Computed values

Q: What does DFT-LDA give for hafnium germanate (space group No. 65) (-1.5% biaxial strain in the (001) plane)?
A: The lowest optical phonon at the zone centre (negative if imaginary) is 101.5 cm⁻¹.

Task: estimate the PET-OMat-S (machine-learned potential) result for GeBiSbS4 (space group No. 119) (remark: without LO-TO splitting).
Answer: top optical phonon 228 cm⁻¹

Task: estimate the WC result for SnSiGe2 (space group No. 8) (+2% biaxial strain in the (001) plane).
Answer: volume 26 Å³ per atom

Task: estimate the DFT (PBEsol) result for V3Ti2Ge3 (space group No. 193).
Answer: calculated band gap 0.0 eV